First-principles data

Q: What does r²SCAN give for PbCsBr₂I (Amm2)?
A: The ΔEf is -1.5 eV per atom.